Computed values

monoclinic hafnium(IV) oxide, N-Ti pair (Nᵢ–Ti_Hf), charge 0, spin 1/2, about C1 symmetry, nucleus: Hf with 7 O at 2.05 to 2.54 Å and 1 N at 2.45 Å, 2.45 Å from the atom with the most spin | HSE06 (remark: hardly checked against measurements for such a metal; this charge is never the stable one; the isotropic part lacks core polarization) | isotropic ¹⁷⁷Hf hyperfine coupling a 4.92 MHz | axial ¹⁷⁷Hf hyperfine coupling b (A∥ = a + 2b) 2.27 MHz
hafnium zirconate (HfZrO₄) in #7, Y-on-Zr substitution (Y_Zr), polar orthorhombic phase, Hf and Zr in alternate (001) planes, charge +1, spin 1, about C1 symmetry, nucleus: Hf with 7 O at 2.05 to 2.22 Å, 3.69 Å from the atom with the most spin | HSE06 (remark: a lower, rearranged state exists; the isotropic part lacks core polarization) | isotropic ¹⁷⁷Hf hyperfine coupling a -11.1 MHz | axial ¹⁷⁷Hf hyperfine coupling b (A∥ = a + 2b) 0.35 MHz